Calculated properties

Calculations on CuAsSe$_{2}$ in Pnma, #62 with r2SCAN+rVV10 yield a volume of 21.8 Å³/atom.
Calculations on ScZr in P4/mmm, #123 with DFT-r2SCAN yield a volume of 23.8 Å³/atom.